DFT results

LAK on r2SCAN geometries run on amorphous InGaZnO4 (a-InGaZnO4), O atom (neighbours Zn at 1.94 Å (which has 4 O), Zn at 1.95 Å (4 O), Zn at 2.06 Å (5 O), In at 2.51 Å (6 O); 3.32 Å from the defect) at an O vacancy (charge 0; the missing O was bonded to 2 In and 2 Zn; nearest metals In at 1.7 Å, Zn at 1.8 Å, In at 2.4 Å, Ga at 3.0 Å and Zn at 3.5 Å) (remark: such values missed their lab check; a learned potential made the glass; includes a lasting rearrangement of the glass) finished: quadrupole coupling C_Q of ¹⁷O = 3.59 MHz, field-gradient asymmetry η = 0.20